First-principles data

- Pt3Se4S2 [R3], -1% biaxial strain in the (0001) plane: GGA-PBE (remark: doubtful) average DOS within approximately ±0.2 eV of the Fermi level 0.161 states/eV per atom
- Hf2S2SeTe [P3m1], on the lattice of Mo2S2SeTe: LDA average DOS within approximately ±0.2 eV of the Fermi level 0.682 states/eV per atom
- HfNb2N3 [P-3m1]: r²SCAN average DOS within approximately ±0.2 eV of the Fermi level 0.415 states/eV per atom
- Fe2BiAsO6 [R3], +2% biaxial strain in the (0001) plane: GGA-PBEsol average DOS within approximately ±0.2 eV of the Fermi level 0.426 states/eV per atom, electron spin polarization in an energy window around EF -99.64 %, maximum site-projected spin moment 3.534 Bohr magnetons, mean in-plane stress (negative in compression) 5.232 GPa
- ZrTaNb2N4 [R-3m], at 4 GPa: GGA-PBEsol average DOS within approximately ±0.2 eV of the Fermi level 0.385 states/eV per atom
- CoCuAl2 [P4/mmm]: GGA-PBE average DOS within approximately ±0.2 eV of the Fermi level 0.533 states/eV per atom, average Fermi velocity 4.538 10⁵ m/s, electron spin polarization in an energy window around EF -10.93 %, maximum site-projected spin moment 0.217 Bohr magnetons
- L12 TaRh3: LDA average DOS within approximately ±0.2 eV of the Fermi level 0.525 states/eV per atom, average Fermi velocity 5.352 10⁵ m/s
- TiCuAl2 [Imm2]: r²SCAN average DOS within approximately ±0.2 eV of the Fermi level 0.791 states/eV per atom, average Fermi velocity 3.525 10⁵ m/s
- TaHfC2 [R-3m]: GGA-PBE average DOS within approximately ±0.2 eV of the Fermi level 0.274 states/eV per atom, average Fermi velocity 7.533 10⁵ m/s
- Fe3Co3Si2 [R3m], -4.5% biaxial strain in the (0001) plane, other dimensions held: WC (remark: doubtful) average DOS within approximately ±0.2 eV of the Fermi level 0.644 states/eV per atom, electron spin polarization in an energy window around EF -30.09 %
- ordered Ta0.4Nb0.6N [R-3m]: GGA-PBEsol average DOS within approximately ±0.2 eV of the Fermi level 0.443 states/eV per atom
- ordered W0.5Mo0.5N [P-3m1], +1% biaxial strain in the (11-20) plane: revPBE average DOS within approximately ±0.2 eV of the Fermi level 0.450 states/eV per atom, average Fermi velocity 7.238 10⁵ m/s
- Mn6RuPdN2 [P4/mmm], +0.75% biaxial strain in the (001) plane: GGA-PBEsol (remark: doubtful) average DOS within approximately ±0.2 eV of the Fermi level 0.776 states/eV per atom, electron spin polarization in an energy window around EF 12.14 %, maximum site-projected spin moment 3.258 Bohr magnetons
- Cr6RuIrN2 [P4/mmm]: RPBE average DOS within approximately ±0.2 eV of the Fermi level 1.266 states/eV per atom
- Mn3GaN [Pm-3m]: GGA-PBEsol average DOS within approximately ±0.2 eV of the Fermi level 0.668 states/eV per atom, electron spin polarization in an energy window around EF -28.30 %, maximum site-projected spin moment 0.986 Bohr magnetons, directionally averaged bare plasma frequency 3.585 eV, directionally averaged resistivity–mean free path product 10.96 10⁻¹⁶ Ω m²; vs measured: ordered moment = 2.34 μB (cubic, for Mn, 4.2 K)
- ordered Cs0.25K0.75 [Fm-3m]: GGA-PBE average DOS within approximately ±0.2 eV of the Fermi level 0.922 states/eV per atom